Relaxed structures from a DFT study of Zr on Mo's site beside an adatom of H in free-standing monolayer 2H-MoTe2

They can include metastable forms and reference structures, such as a clean host or a free molecule. Learned potentials proposed many of the starting structures, and made any amorphous part.

A slab (HMo35Te72Zr, charge -1), relaxed in r2SCAN+rVV10:
109
Lattice="21.2375 0 0 -10.6187 18.3922 0 0 0 20" pbc="T T F"
Te 7.075 2.042 8.145
Te -0.004 2.152 8.122
Te 5.305 5.11 8.146
Te 8.846 5.109 8.144
Te -3.538 8.18 8.149
Te 0.003 8.188 8.144
Te 3.542 8.187 8.137
Te 7.077 8.176 8.147
Te 10.616 8.175 8.149
Te 14.159 8.171 8.149
Te -5.301 11.233 8.141
Te -1.765 11.241 8.138
Te 1.769 11.241 8.142
Te -7.058 14.283 8.146
Te -3.529 14.298 8.14
Te 0.003 14.302 8.148
Te -8.766 17.317 8.105
Te -5.284 17.362 8.143
Te -1.764 17.365 8.136
Te 3.521 2.037 8.171
Te 10.62 2.044 8.157
Te 14.165 2.037 8.179
Te -1.774 5.147 8.156
Te 1.778 5.14 8.151
Te 12.39 5.104 8.158
Te 15.935 5.097 8.176
Te 5.305 11.239 8.155
Te 8.841 11.246 8.161
Te 12.386 11.243 8.153
Te 3.531 14.296 8.164
Te 7.057 14.292 8.187
Te 10.611 14.328 8.203
Te 8.749 17.325 8.176
Te 1.76 17.365 8.16
Te 5.284 17.359 8.236
Te 17.725 2.015 8.266
Mo 5.311 3.068 9.94
Mo 8.845 3.068 9.939
Mo 7.078 6.132 9.937
Mo 10.614 6.129 9.941
Mo 0.002 6.164 9.949
Mo 3.547 6.162 9.94
Mo -5.306 9.198 9.941
Mo -1.767 9.209 9.939
Mo 1.773 9.206 9.938
Mo 5.303 9.196 9.942
Mo 8.844 9.195 9.943
Mo 12.391 9.194 9.94
Mo -7.058 12.244 9.942
Mo -3.529 12.256 9.935
Mo 0 12.257 9.938
Mo -5.287 15.312 9.94
Mo -1.764 15.324 9.937
Mo -3.516 18.383 9.936
Mo -0.013 18.383 9.945
Zr 0.026 0.01 9.99
Mo 14.102 0.001 9.986
Mo 1.785 3.128 9.959
Mo 12.388 3.063 9.958
Mo 15.91 3.07 9.99
Mo -1.748 3.161 9.986
Mo 14.156 6.136 9.951
Mo -3.537 6.157 9.958
Mo 3.526 12.25 9.95
Mo 7.06 12.244 9.967
Mo 10.617 12.247 9.955
Mo -8.788 15.288 9.961
Mo 1.759 15.318 9.955
Mo 5.273 15.285 9.992
Mo 8.8 15.28 10.004
Mo -7.021 18.374 9.95
Mo 7.029 18.343 10.084
Te 3.539 2.04 11.727
Te 7.076 2.041 11.73
Te 10.602 2.043 11.736
Te 5.308 5.111 11.73
Te 8.843 5.109 11.733
Te 12.379 5.116 11.74
Te 1.788 5.155 11.746
Te -3.537 8.199 11.743
Te 0.005 8.2 11.738
Te 3.539 8.186 11.741
Te 7.075 8.17 11.733
Te 10.617 8.174 11.732
Te 14.158 8.182 11.737
Te -5.295 11.235 11.736
Te -1.768 11.243 11.735
Te 1.757 11.233 11.74
Te 5.293 11.22 11.749
Te 8.849 11.226 11.748
Te 12.399 11.232 11.737
Te -7.038 14.273 11.749
Te -3.527 14.295 11.733
Te -0.014 14.293 11.738
Te 10.65 14.286 11.745
Te -5.27 17.358 11.739
Te -1.775 17.361 11.74
Te 14.133 2.053 11.777
Te 17.726 2.144 11.764
Te 0.025 2.175 11.839
Te 15.922 5.139 11.756
Te -1.762 5.185 11.773
Te 3.495 14.263 11.767
Te 7.048 14.255 11.792
Te -8.718 17.308 11.826
Te 5.142 17.293 11.795
Te 1.711 17.356 11.762
H 7.125 18.199 11.813
Te 8.922 17.243 11.895

A slab (HMo35Te72Zr, charge -1), relaxed in r2SCAN+rVV10:
109
Lattice="21.2375 0 0 -10.6187 18.3922 0 0 0 20" pbc="T T F"
Te -0.001 2.177 7.437
Te -8.732 17.301 7.437
Te 7.079 2.04 7.528
Te 10.615 2.04 7.535
Te 17.695 2.055 7.537
Te -1.781 5.146 7.533
Te 5.307 5.111 7.528
Te 8.845 5.107 7.537
Te 12.383 5.106 7.535
Te 15.922 5.114 7.533
Te 1.78 5.156 7.514
Te -3.54 8.188 7.526
Te 0 8.194 7.529
Te 3.538 8.19 7.532
Te 7.075 8.173 7.537
Te 10.614 8.171 7.536
Te 14.157 8.174 7.538
Te -5.298 11.233 7.527
Te -1.763 11.243 7.536
Te 1.767 11.244 7.536
Te 5.295 11.229 7.534
Te 12.39 11.231 7.535
Te -7.053 14.276 7.534
Te -3.522 14.295 7.53
Te 0.003 14.3 7.535
Te 7.045 14.266 7.518
Te 10.627 14.295 7.54
Te -5.264 17.356 7.515
Te -1.758 17.362 7.531
Te 1.754 17.363 7.533
Te 5.26 17.358 7.517
Te 3.522 2.032 7.552
Te 14.153 2.037 7.55
Te 8.841 11.237 7.553
Te 3.531 14.299 7.554
Te 8.772 17.323 7.563
Mo 17.558 0.02 9.334
Zr 0.131 0.074 9.308
Mo -1.788 3.113 9.322
Mo 1.762 3.143 9.314
Mo 5.314 3.068 9.318
Mo 8.846 3.06 9.326
Mo 12.377 3.066 9.331
Mo 15.929 3.076 9.331
Mo 7.073 6.13 9.326
Mo 10.617 6.129 9.329
Mo 14.152 6.128 9.328
Mo -3.555 6.161 9.325
Mo 0.008 6.161 9.321
Mo 3.545 6.155 9.322
Mo -5.302 9.2 9.327
Mo -1.77 9.203 9.328
Mo 1.767 9.208 9.33
Mo 5.305 9.197 9.332
Mo 8.844 9.185 9.333
Mo 12.384 9.191 9.329
Mo -7.06 12.233 9.326
Mo 3.534 12.247 9.338
Mo 7.042 12.247 9.339
Mo -3.533 12.256 9.328
Mo 0.003 12.264 9.334
Mo 10.628 12.256 9.334
Mo 8.797 15.192 9.337
Mo -8.817 15.287 9.324
Mo -5.279 15.319 9.323
Mo -1.76 15.319 9.33
Mo 1.755 15.329 9.337
Mo 5.31 15.327 9.335
Mo -7.015 18.346 9.315
Mo -3.516 18.384 9.322
Mo -0.001 18.388 9.331
Mo 3.51 18.366 9.337
Te 8.773 17.325 10.948
Te 3.52 2.032 11.076
Te 7.072 2.04 11.115
Te 10.61 2.043 11.124
Te 14.151 2.044 11.115
Te 17.7 2.072 11.118
Te -1.778 5.146 11.111
Te 1.78 5.149 11.122
Te 5.302 5.104 11.116
Te 8.843 5.105 11.117
Te 12.384 5.109 11.124
Te 15.924 5.119 11.122
Te -3.54 8.186 11.126
Te -0.001 8.187 11.124
Te 3.536 8.18 11.125
Te 7.074 8.166 11.125
Te 10.617 8.169 11.125
Te 14.159 8.174 11.117
Te -5.299 11.233 11.127
Te -1.768 11.24 11.124
Te 1.764 11.239 11.133
Te 5.293 11.221 11.139
Te 8.846 11.232 11.119
Te 12.396 11.229 11.123
Te -7.05 14.279 11.113
Te -3.529 14.297 11.124
Te -0.004 14.3 11.133
Te 3.529 14.299 11.122
Te 10.645 14.293 11.121
Te -5.269 17.36 11.124
Te -1.766 17.365 11.125
Te 1.746 17.366 11.137
Te 0.008 2.183 11.189
Te 7.037 14.257 11.153
Te -8.724 17.307 11.191
Te 5.249 17.358 11.152
H 8.363 17.09 12.563

A slab (HMo35Te72Zr, charge -1), relaxed in HSE06:
109
Lattice="21.0747 0 0 -10.5374 18.2512 0 0 0 20" pbc="T T F"
Te -0.004 2.14 8.127
Te -8.695 17.181 8.11
Te -1.751 17.23 8.148
Te 3.497 2.021 8.18
Te 7.023 2.026 8.156
Te 10.539 2.027 8.169
Te 14.055 2.022 8.188
Te -1.76 5.11 8.164
Te 1.765 5.102 8.16
Te 5.266 5.071 8.157
Te 8.779 5.07 8.155
Te 12.295 5.065 8.169
Te 15.812 5.059 8.185
Te -3.511 8.118 8.16
Te 0.003 8.127 8.155
Te 3.515 8.125 8.15
Te 7.023 8.114 8.161
Te 10.535 8.112 8.161
Te 14.051 8.108 8.16
Te -5.259 11.146 8.153
Te -1.751 11.155 8.151
Te 1.756 11.155 8.156
Te 5.264 11.153 8.169
Te 8.774 11.158 8.172
Te 12.292 11.155 8.164
Te -7.003 14.172 8.156
Te -3.501 14.188 8.152
Te 0.004 14.192 8.162
Te 3.504 14.186 8.176
Te 7.002 14.181 8.199
Te 10.53 14.215 8.213
Te -5.242 17.227 8.154
Te 1.746 17.232 8.172
Te 5.242 17.226 8.246
Te 8.677 17.19 8.183
Te 17.587 1.998 8.275
Mo 5.271 3.044 9.942
Mo 8.778 3.044 9.943
Mo 3.521 6.115 9.943
Mo 7.025 6.084 9.942
Mo 10.533 6.082 9.946
Mo -5.265 9.127 9.945
Mo -1.753 9.138 9.944
Mo 1.76 9.135 9.943
Mo 5.262 9.126 9.948
Mo 8.777 9.123 9.949
Mo 12.296 9.121 9.945
Mo -7.004 12.149 9.946
Mo -3.501 12.161 9.941
Mo 0 12.163 9.945
Mo -5.245 15.193 9.943
Mo -1.751 15.207 9.942
Mo -3.487 18.242 9.94
Mo -0.014 18.241 9.95
Zr 0.026 0.009 9.989
Mo 13.993 0.002 9.989
Mo 12.293 3.04 9.962
Mo 15.787 3.047 9.991
Mo -1.739 3.139 9.985
Mo 1.776 3.105 9.959
Mo -3.511 6.111 9.96
Mo 0.001 6.119 9.951
Mo 14.047 6.089 9.954
Mo 7.008 12.148 9.971
Mo 3.498 12.157 9.957
Mo 10.536 12.151 9.959
Mo -8.721 15.166 9.963
Mo 1.748 15.2 9.961
Mo 5.231 15.168 9.996
Mo 8.734 15.161 10.006
Mo -6.965 18.235 9.951
Mo 6.972 18.203 10.087
Te 3.512 2.023 11.72
Te 7.022 2.025 11.726
Te 10.521 2.027 11.732
Te 1.774 5.115 11.74
Te 5.268 5.071 11.727
Te 8.775 5.069 11.73
Te 12.285 5.077 11.737
Te -3.51 8.135 11.739
Te 0.005 8.136 11.735
Te 3.512 8.122 11.738
Te 7.022 8.106 11.731
Te 10.537 8.11 11.73
Te 14.05 8.119 11.734
Te -5.255 11.148 11.734
Te 1.744 11.146 11.739
Te 5.253 11.134 11.747
Te 8.782 11.139 11.746
Te 12.305 11.144 11.734
Te -1.754 11.156 11.734
Te -6.984 14.164 11.745
Te -3.5 14.186 11.731
Te -0.013 14.184 11.736
Te 10.57 14.175 11.739
Te -5.23 17.225 11.734
Te -1.762 17.228 11.738
Te 14.024 2.038 11.774
Te 17.591 2.13 11.755
Te 0.024 2.164 11.831
Te -1.748 5.146 11.766
Te 15.8 5.1 11.751
Te 6.995 14.145 11.787
Te 3.468 14.153 11.767
Te -8.648 17.172 11.822
Te 1.697 17.224 11.759
Te 5.1 17.16 11.79
H 7.067 18.056 11.816
Te 8.852 17.109 11.89

A slab (HMo35Te72Zr, charge -2, net moment 1 μB), relaxed in r2SCAN+rVV10:
109
Lattice="21.2375 0 0 -10.6187 18.3922 0 0 0 20" pbc="T T F"
Te 7.077 2.042 8.145
Te 10.62 2.043 8.146
Te 14.163 2.041 8.148
Te 0 2.145 8.112
Te -1.776 5.141 8.147
Te 1.778 5.143 8.144
Te 5.308 5.107 8.148
Te 8.85 5.108 8.141
Te 12.389 5.107 8.141
Te 15.932 5.105 8.149
Te -3.54 8.184 8.136
Te 0.002 8.19 8.143
Te 3.543 8.184 8.137
Te 7.081 8.174 8.146
Te 10.619 8.174 8.144
Te 14.159 8.173 8.145
Te -5.302 11.233 8.139
Te -1.766 11.242 8.139
Te 1.77 11.242 8.14
Te 5.305 11.233 8.142
Te -7.056 14.28 8.145
Te -3.529 14.299 8.144
Te 0.003 14.303 8.141
Te 3.533 14.3 8.149
Te 7.058 14.28 8.148
Te -8.761 17.314 8.103
Te 8.761 17.312 8.106
Te -1.76 17.367 8.137
Te 1.765 17.367 8.139
Te 3.523 2.037 8.173
Te 17.716 2.036 8.176
Te 8.852 11.243 8.152
Te 12.387 11.243 8.151
Te 10.618 14.327 8.192
Te -5.284 17.363 8.15
Te 5.29 17.364 8.158
Mo 1.782 3.129 9.948
Mo 5.313 3.064 9.941
Mo 8.848 3.067 9.933
Mo 12.391 3.067 9.934
Mo 15.927 3.064 9.944
Mo 7.083 6.128 9.934
Mo 10.62 6.128 9.933
Mo 14.156 6.128 9.934
Mo -3.545 6.158 9.936
Mo 0.002 6.159 9.939
Mo 3.546 6.158 9.936
Mo -5.303 9.197 9.933
Mo -1.774 9.205 9.933
Mo 1.776 9.206 9.934
Mo 5.306 9.196 9.935
Mo 8.851 9.194 9.937
Mo 12.388 9.195 9.935
Mo -7.06 12.242 9.939
Mo 7.063 12.242 9.943
Mo -3.533 12.254 9.933
Mo 0.002 12.261 9.933
Mo 3.535 12.253 9.936
Mo 10.62 12.257 9.95
Mo -5.289 15.31 9.94
Mo -1.76 15.327 9.933
Mo 1.763 15.328 9.936
Mo 5.294 15.309 9.946
Mo -3.512 18.387 9.936
Mo 0.001 18.386 9.933
Mo 3.514 18.388 9.941
Mo -1.782 3.126 9.95
Mo -8.79 15.288 9.959
Mo 8.79 15.287 9.964
Mo -7.03 18.373 9.953
Mo 7.036 18.377 9.961
Zr 10.619 18.373 9.968
Te 3.536 2.047 11.723
Te 7.084 2.043 11.727
Te 10.619 2.043 11.72
Te 14.154 2.045 11.73
Te 17.703 2.052 11.731
Te 5.311 5.112 11.725
Te 8.851 5.108 11.725
Te 12.388 5.109 11.726
Te 15.928 5.114 11.726
Te -1.78 5.157 11.736
Te 1.783 5.157 11.737
Te -3.54 8.188 11.732
Te 0.001 8.196 11.727
Te 3.542 8.187 11.732
Te 7.08 8.171 11.724
Te 10.62 8.17 11.725
Te 14.161 8.172 11.722
Te -5.295 11.227 11.73
Te -1.765 11.242 11.727
Te 1.766 11.241 11.729
Te 5.297 11.226 11.733
Te 8.847 11.231 11.732
Te 12.395 11.232 11.731
Te -7.036 14.26 11.746
Te -3.521 14.295 11.727
Te 0 14.301 11.727
Te 3.523 14.295 11.731
Te 10.622 14.309 11.729
Te -5.258 17.359 11.735
Te -1.756 17.366 11.731
Te 1.756 17.366 11.733
Te 5.259 17.36 11.74
Te 0.002 2.192 11.793
Te 7.037 14.256 11.753
Te -8.677 17.275 11.821
Te 8.668 17.266 11.833
H 10.567 17.968 11.897

A slab (HMo35Te72Zr, charge -2, net moment 1 μB), relaxed in r2SCAN+rVV10:
109
Lattice="21.2375 0 0 -10.6187 18.3922 0 0 0 20" pbc="T T F"
Te 7.076 2.041 8.146
Te 0 2.154 8.116
Te 1.775 5.15 8.144
Te 5.306 5.109 8.146
Te 8.85 5.107 8.145
Te -1.77 5.178 8.125
Te -3.54 8.187 8.146
Te 0.003 8.202 8.136
Te 3.543 8.188 8.133
Te 7.08 8.175 8.148
Te 14.161 8.17 8.148
Te -5.302 11.235 8.138
Te -1.769 11.245 8.13
Te 1.762 11.241 8.135
Te -7.05 14.278 8.135
Te -3.529 14.297 8.138
Te -0.004 14.3 8.144
Te -8.765 17.313 8.105
Te -5.28 17.356 8.137
Te -1.766 17.364 8.133
Te 3.518 2.033 8.174
Te 10.625 2.042 8.16
Te 14.173 2.033 8.179
Te 12.398 5.101 8.164
Te 15.944 5.093 8.175
Te 10.619 8.175 8.152
Te 5.303 11.237 8.159
Te 8.843 11.247 8.161
Te 12.386 11.246 8.154
Te 3.517 14.285 8.157
Te 7.046 14.283 8.18
Te 10.604 14.34 8.222
Te 5.271 17.344 8.246
Te 8.734 17.326 8.186
Te 1.755 17.362 8.162
Te 17.748 1.999 8.301
Mo 5.312 3.067 9.936
Mo 8.846 3.067 9.939
Mo 7.081 6.129 9.936
Mo 10.616 6.128 9.942
Mo 14.167 6.138 9.95
Mo -0.001 6.183 9.94
Mo 3.545 6.166 9.934
Mo -5.306 9.203 9.937
Mo -1.768 9.219 9.933
Mo 1.775 9.211 9.932
Mo 5.303 9.191 9.939
Mo 8.846 9.195 9.944
Mo 12.394 9.194 9.94
Mo -7.054 12.248 9.94
Mo 3.512 12.244 9.946
Mo -3.529 12.255 9.932
Mo -0.008 12.256 9.933
Mo -5.285 15.306 9.936
Mo -1.767 15.324 9.934
Mo -7.012 18.359 9.944
Mo -3.516 18.378 9.933
Mo -0.021 18.378 9.944
Zr 0.03 0.006 9.989
Mo 14.087 0 9.987
Mo 1.781 3.143 9.95
Mo 12.396 3.057 9.959
Mo 15.905 3.076 9.991
Mo -1.711 3.236 9.975
Mo -3.527 6.165 9.952
Mo 7.061 12.244 9.965
Mo 10.618 12.244 9.955
Mo 5.255 15.247 9.989
Mo -8.76 15.283 9.959
Mo 1.749 15.308 9.952
Mo 8.765 15.275 10.008
Mo 7.002 18.306 10.114
Te 3.531 2.036 11.712
Te 7.074 2.038 11.725
Te 10.605 2.04 11.733
Te 17.764 2.148 11.736
Te 5.305 5.11 11.724
Te 8.845 5.107 11.732
Te 12.388 5.114 11.735
Te 1.783 5.164 11.737
Te -3.536 8.205 11.735
Te 0.005 8.211 11.731
Te 3.537 8.186 11.735
Te 7.076 8.168 11.73
Te 10.621 8.174 11.73
Te 14.162 8.182 11.735
Te -5.295 11.236 11.733
Te -1.771 11.245 11.733
Te 1.749 11.23 11.737
Te 5.288 11.217 11.74
Te 8.85 11.228 11.747
Te 12.401 11.235 11.734
Te -3.527 14.294 11.729
Te -0.022 14.289 11.734
Te 10.647 14.299 11.728
Te -5.267 17.353 11.737
Te -1.779 17.359 11.739
Te 14.143 2.049 11.78
Te 0.03 2.179 11.83
Te 15.936 5.139 11.753
Te -1.754 5.217 11.785
Te 3.477 14.247 11.767
Te 7.033 14.247 11.798
Te -7.029 14.269 11.754
Te -8.717 17.304 11.818
Te 1.701 17.349 11.758
Te 5.112 17.259 11.794
H 7.028 18.228 11.81
Te 8.911 17.25 11.895

A slab (HMo35Te72Zr, charge -2, net moment 1 μB), relaxed in r2SCAN+rVV10:
109
Lattice="21.2375 0 0 -10.6187 18.3922 0 0 0 20" pbc="T T F"
Te 10.613 2.037 7.544
Te 14.163 2.037 7.54
Te 0.005 2.123 7.527
Te 17.714 2.075 7.521
Te 12.39 5.111 7.541
Te 15.934 5.125 7.538
Te -3.533 8.191 7.545
Te 14.162 8.182 7.55
Te -0.001 14.296 7.55
Te -8.779 17.325 7.54
Te 5.252 17.337 7.502
Te 8.762 17.322 7.544
Te -1.769 17.359 7.545
Te 1.745 17.353 7.528
Te 3.518 2.031 7.592
Te 7.069 2.036 7.558
Te -1.766 5.142 7.553
Te 1.777 5.138 7.558
Te 5.301 5.106 7.563
Te 8.843 5.107 7.553
Te 0.005 8.191 7.557
Te 3.54 8.187 7.558
Te 7.075 8.175 7.561
Te 10.617 8.179 7.557
Te -5.3 11.242 7.553
Te -1.764 11.244 7.552
Te 1.771 11.243 7.557
Te 5.308 11.241 7.568
Te 8.844 11.244 7.566
Te 12.391 11.249 7.56
Te -7.064 14.29 7.564
Te -3.533 14.298 7.555
Te 3.537 14.293 7.561
Te 7.081 14.291 7.584
Te 10.603 14.335 7.626
Te -5.287 17.356 7.559
Mo 17.587 0.021 9.259
Mo 8.848 3.059 9.341
Mo 12.387 3.064 9.327
Mo 15.938 3.08 9.32
Mo 7.078 6.13 9.349
Mo 10.62 6.127 9.339
Mo 14.161 6.134 9.334
Mo -3.543 6.162 9.34
Mo -5.3 9.201 9.343
Mo -1.768 9.21 9.348
Mo 12.395 9.197 9.345
Mo -3.528 12.257 9.349
Mo 0.002 12.261 9.35
Mo -1.761 15.319 9.346
Mo 1.759 15.324 9.342
Mo -3.516 18.378 9.349
Mo -0.002 18.379 9.336
Mo 3.502 18.365 9.318
Mo -1.777 3.124 9.353
Mo 1.775 3.134 9.367
Mo 5.311 3.065 9.356
Mo 0.005 6.163 9.354
Mo 3.542 6.158 9.355
Mo 1.771 9.211 9.354
Mo 5.306 9.199 9.357
Mo 8.844 9.194 9.353
Mo -7.058 12.248 9.356
Mo 7.068 12.246 9.372
Mo 10.618 12.239 9.36
Mo 3.53 12.257 9.358
Mo -8.793 15.287 9.383
Mo -5.287 15.31 9.359
Mo 5.3 15.308 9.357
Mo 8.794 15.303 9.422
Mo -7.017 18.365 9.369
Zr 10.609 18.389 9.42
Te 3.527 2.039 11.136
Te 7.083 2.037 11.139
Te 10.626 2.038 11.124
Te 14.168 2.034 11.101
Te 17.71 2.026 11.102
Te -1.781 5.147 11.144
Te 5.307 5.109 11.143
Te 8.852 5.103 11.133
Te 12.395 5.101 11.125
Te 15.932 5.106 11.124
Te -3.538 8.185 11.142
Te -0.001 8.193 11.148
Te 7.078 8.169 11.145
Te 10.624 8.168 11.134
Te 14.165 8.17 11.131
Te -5.294 11.231 11.146
Te -1.765 11.242 11.146
Te 12.4 11.231 11.146
Te -3.521 14.296 11.147
Te 0.002 14.303 11.142
Te 3.524 14.306 11.145
Te 10.631 14.285 11.145
Te -1.755 17.363 11.141
Te 1.762 17.367 11.135
Te 5.284 17.379 11.117
Te -0.002 2.174 11.233
Te 1.777 5.152 11.159
Te 3.538 8.187 11.152
Te 1.764 11.244 11.153
Te 5.297 11.231 11.157
Te 8.85 11.228 11.157
Te -7.042 14.274 11.168
Te 7.034 14.274 11.185
Te -8.73 17.315 11.238
Te -5.265 17.356 11.158
Te 8.825 17.266 11.423
H 9.966 16.501 12.498

A slab (HMo35Te72Zr, charge -2, net moment 3 μB), relaxed in r2SCAN+rVV10:
109
Lattice="21.2375 0 0 -10.6187 18.3922 0 0 0 20" pbc="T T F"
Te 7.072 2.025 8.14
Te 10.621 2.046 8.143
Te -0.015 2.124 8.146
Te 5.295 5.102 8.138
Te 8.84 5.108 8.147
Te 12.387 5.115 8.147
Te 1.766 5.184 8.085
Te -3.54 8.181 8.138
Te -0.005 8.191 8.144
Te 3.541 8.184 8.141
Te 7.08 8.18 8.134
Te 10.619 8.19 8.15
Te 14.157 8.181 8.146
Te -5.292 11.228 8.144
Te -1.755 11.235 8.133
Te 1.771 11.239 8.13
Te 5.303 11.241 8.143
Te 8.851 11.261 8.146
Te -6.998 14.273 8.112
Te -3.501 14.28 8.144
Te 0.012 14.293 8.134
Te 3.525 14.298 8.145
Te 7.034 14.284 8.134
Te -5.219 17.308 8.073
Te 8.716 17.327 8.085
Te -1.748 17.361 8.146
Te 1.765 17.364 8.139
Te 3.49 2.001 8.236
Te 14.16 2.046 8.162
Te 17.708 2.033 8.205
Te -1.777 5.138 8.16
Te 15.929 5.107 8.166
Te 12.394 11.271 8.158
Te 10.616 14.382 8.25
Te -8.761 17.327 8.173
Te 5.273 17.364 8.179
Mo 10.631 -0.001 9.935
Mo 5.336 3.074 9.935
Mo 8.843 3.052 9.932
Mo 12.382 3.073 9.942
Mo 1.73 3.273 9.948
Mo 3.523 6.142 9.932
Mo 7.064 6.141 9.929
Mo 10.613 6.136 9.934
Mo 14.151 6.14 9.943
Mo -3.545 6.167 9.949
Mo 0.018 6.164 9.944
Mo -5.3 9.191 9.938
Mo -1.775 9.208 9.936
Mo 1.769 9.211 9.931
Mo 5.311 9.198 9.93
Mo 8.838 9.208 9.934
Mo 12.397 9.212 9.938
Mo -3.51 12.24 9.936
Mo -7.033 12.263 9.945
Mo 0.009 12.253 9.932
Mo 3.523 12.254 9.935
Mo 7.06 12.254 9.945
Mo -5.248 15.308 9.946
Mo -1.738 15.308 9.935
Mo 1.758 15.32 9.938
Mo -3.528 18.361 9.936
Mo -1.795 3.138 9.98
Mo 15.916 3.067 9.965
Mo 10.609 12.256 9.951
Mo -8.666 15.231 9.968
Mo 5.275 15.289 9.955
Mo 8.681 15.332 9.979
Mo -6.848 18.25 9.956
Zr 10.5 18.344 10.007
Mo 3.492 18.39 9.954
Mo 7.021 18.371 9.991
Te 3.507 2.014 11.655
Te 7.075 2.029 11.727
Te 10.611 2.045 11.728
Te 14.138 2.048 11.745
Te 5.3 5.107 11.724
Te 8.836 5.108 11.715
Te 12.378 5.119 11.731
Te 15.921 5.126 11.739
Te -3.539 8.195 11.743
Te -0.001 8.203 11.73
Te 3.544 8.187 11.719
Te 7.076 8.176 11.726
Te 10.616 8.187 11.72
Te 14.156 8.185 11.732
Te -5.284 11.226 11.734
Te -1.752 11.236 11.735
Te 1.768 11.237 11.734
Te 5.293 11.227 11.728
Te 8.845 11.245 11.739
Te 12.399 11.259 11.73
Te -3.491 14.276 11.733
Te 0.009 14.288 11.735
Te 3.508 14.285 11.741
Te 10.621 14.353 11.686
Te -1.747 17.36 11.724
Te 1.745 17.358 11.744
Te 17.691 2.051 11.757
Te 0.004 2.225 11.816
Te -1.779 5.177 11.753
Te 1.78 5.206 11.8
Te 7.002 14.245 11.785
Te -6.977 14.258 11.795
Te -8.708 17.306 11.785
Te -5.197 17.308 11.818
Te 5.226 17.35 11.753
H 20.645 0.182 11.927
Te 8.615 17.242 11.907

A slab (HMo35Te72Zr, charge -2, net moment 1 μB), relaxed in r2SCAN+rVV10:
109
Lattice="21.2375 0 0 -10.6187 18.3922 0 0 0 20" pbc="T T F"
Te 7.078 2.043 8.139
Te 10.622 2.045 8.136
Te 14.166 2.043 8.137
Te 0.005 2.144 8.108
Te -1.774 5.142 8.137
Te 1.781 5.142 8.136
Te 5.31 5.107 8.14
Te 8.852 5.11 8.131
Te 12.392 5.11 8.132
Te 15.935 5.106 8.139
Te -3.539 8.186 8.126
Te 0.003 8.191 8.133
Te 3.545 8.187 8.125
Te 7.084 8.177 8.136
Te 10.622 8.177 8.136
Te 14.161 8.176 8.136
Te -5.302 11.237 8.133
Te -1.766 11.245 8.129
Te 1.77 11.245 8.128
Te 5.307 11.237 8.131
Te 8.856 11.247 8.145
Te 12.388 11.247 8.147
Te -7.057 14.284 8.145
Te -3.531 14.303 8.141
Te 0.002 14.306 8.131
Te 3.534 14.302 8.136
Te 7.062 14.284 8.144
Te -8.759 17.314 8.105
Te 8.767 17.315 8.103
Te -1.762 17.37 8.129
Te 1.766 17.37 8.129
Te 5.292 17.364 8.148
Te 3.525 2.037 8.17
Te 17.72 2.036 8.169
Te 10.622 14.331 8.193
Te -5.288 17.366 8.152
Mo -1.776 3.129 9.943
Mo 1.786 3.13 9.944
Mo 5.315 3.066 9.935
Mo 8.851 3.07 9.924
Mo 12.394 3.068 9.924
Mo 15.929 3.065 9.934
Mo 7.086 6.131 9.924
Mo 10.622 6.13 9.923
Mo 14.16 6.13 9.924
Mo -3.542 6.16 9.926
Mo 0.004 6.161 9.929
Mo 3.548 6.162 9.926
Mo -5.302 9.198 9.925
Mo -1.772 9.208 9.922
Mo 1.779 9.208 9.922
Mo 5.307 9.199 9.923
Mo 8.854 9.198 9.928
Mo 12.392 9.196 9.929
Mo -7.059 12.244 9.937
Mo 7.065 12.243 9.934
Mo -3.531 12.255 9.927
Mo 0.002 12.263 9.922
Mo 3.536 12.257 9.925
Mo 10.621 12.258 9.947
Mo -5.291 15.311 9.94
Mo -1.759 15.331 9.926
Mo 1.764 15.329 9.925
Mo 5.292 15.31 9.936
Mo -3.51 18.39 9.932
Mo 0.002 18.388 9.923
Mo 3.517 18.39 9.93
Mo -8.786 15.29 9.964
Mo 8.792 15.292 9.961
Mo -7.033 18.378 9.957
Mo 7.038 18.374 9.953
Zr 10.623 18.375 9.968
Te 7.088 2.048 11.72
Te 10.622 2.045 11.71
Te 14.157 2.046 11.72
Te 3.54 2.055 11.724
Te 17.706 2.051 11.719
Te 5.314 5.118 11.715
Te 8.853 5.111 11.715
Te 12.391 5.11 11.714
Te 15.931 5.115 11.715
Te -1.778 5.161 11.728
Te 1.785 5.162 11.728
Te -3.537 8.189 11.722
Te 0.004 8.198 11.715
Te 3.543 8.191 11.721
Te 7.081 8.174 11.712
Te 10.622 8.171 11.716
Te 14.163 8.172 11.714
Te -5.292 11.227 11.724
Te -1.762 11.243 11.718
Te 1.768 11.244 11.716
Te 5.297 11.228 11.722
Te 8.847 11.233 11.727
Te 12.395 11.231 11.727
Te -7.032 14.257 11.749
Te -3.517 14.296 11.722
Te 0.003 14.303 11.717
Te 3.522 14.296 11.721
Te 7.037 14.26 11.744
Te 10.619 14.308 11.728
Te -5.253 17.362 11.734
Te -1.751 17.368 11.724
Te 1.758 17.368 11.722
Te 5.26 17.36 11.731
Te 0.004 2.197 11.789
Te -8.665 17.269 11.833
Te 8.68 17.276 11.826
H 10.659 17.963 11.897
